At the PBEsol ΔSCF on r²SCAN+rVV10 geometries level, a surface Si atom (bonded to 3 N, and to O of the adsorbate; 2.2 Å below the adsorbate-free surface's top heavy atom) beside reacted butanal (inserted into a surface Si-N bond) on amorphous Si₃N₄ bearing 4.3 NH₂ groups and 4.3 NH groups per square nanometer (coverage 0.86 per nm²) (remark: its lab check passed, but had no case like this; one small patch, and a learned potential made the glass; the surface is metastable, as it has a lower form; other products may be lower) shows a core-level Si 2p3/2 binding energy (from the vacuum level of the adsorbate-free surface, calibrated to one measured line) of 105.10 eV and a core-level Si 2p3/2 binding-energy shift (relative to the substrate's own line) of -0.01 eV.
At the ωB97M-V//PBE0-D3(BJ) level, gaseous MoHI3 shows an energy of the broken-symmetry singlet relative to the triplet of 35.3 kJ/mol.
According to r2SCAN meta-GGA, the Clᵢ defect in rutile (titanium dioxide) (remark: the guest may have taken a host atom's site) has a Bader charge of the Cl atom (defect charge +1) of -0.57 e and a Bader charge of the Cl atom (defect charge -1) of -0.60 e.
According to HSE06 on r²SCAN+rVV10 geometries, an antipolar Pbca ZrO₂ (100) slab in vacuum (6 cation layers) (indexed on a 10.1 × 5.3 × 5.1 Å cell, with 4 H2O taken up on each face per 27 Å² cell) (remark: not checked against measurements; some molecules are loosely bound and turn easily; sensitive to the arrangement of H; the k-mesh can miss a band edge) has an ionisation energy (mean of both faces) of 8.70 eV, an electron affinity (mean of both faces) of 3.17 eV and a theoretical band gap (counting any surface states) of 5.5 eV.
According to LAK, La₄C₂Br₅ [Immm] (r2SCAN structure, axes a < b < c) (remark: without dispersion, so weakly bound layers or chains may lie too far apart) has a mean Fermi velocity of 4.40 ×10⁵ m/s.
At the transition-state theory on HSE06-D3(BJ)//r²SCAN+rVV10 level, the reaction O-H* + GeH4 → O-GeH3* + H2 on amorphous SiO₂ with 4.1 OH per 100 Å² of surface (1.45 nm² cell, gas at 10 Pa) (remark: r2SCAN+rVV10 missed its lab check on sticking probabilities; one patch of a glass that a learned potential made; the slab has a lower form) shows a log10 of the reverse rate constant in s⁻¹ (250 °C) of -5.8 and a log10 of the reaction probability per collision (250 °C) of -17.1.
At the transition-state theory on HSE06-D3(BJ)//r²SCAN+rVV10 level, the reaction Ru(CO)3(tmm·H)* + H2 → RuH(CO)3* + tmm·H2 on O-Ru(CO)₃(tmm·H)* on amorphous Al₂O₃ (7.2 OH nm⁻²) formed by chemisorption of Ru(tmm)(CO)₃ at a surface O-H site (1.11 nm² cell, gas at 10 Pa) (remark: not checked against measurements; one patch of a glass that a learned potential made; the precursor's own reaction is doubtful; the slab has a lower form) shows a log10 of the net rate per site in s⁻¹, ignoring competing reactions (150 °C) of -11.6, a log10 of the net rate per site in s⁻¹, ignoring competing reactions (250 °C) of -8.8, a log10 of the net rate per site in s⁻¹, ignoring competing reactions (350 °C) of -6.8 and a log10 of the net rate per site in s⁻¹, ignoring competing reactions (450 °C) of -5.4.
At the r2SCAN meta-GGA level, B on Al's site next to a vacancy of N in wurtzite AlN [P63mc] (charge +1) (remark: the vacancy's electrons may be shared out unevenly) shows a Bader charge of N (mean over 3 atoms 3.3 Å from the defect's centre) of -2.40 e, a Bader charge of Al (mean over 2 atoms 3.5 Å from the defect's centre) of 2.40 e and a Bader charge of Al (mean over 2 atoms 3.7 Å from the defect's centre) of 2.40 e.